DFT results

LAK on r2SCAN geometries gives a Ga atom (bonded to 4 O at 1.83 to 1.93 Å) in InGaZnO₄ with an amorphous structure (quenched sample no. 4, free of defects) (remark: such values missed their lab check; a learned potential made the glass) a C_Q (e²qQ/h) of ⁷¹Ga of 20.0 MHz.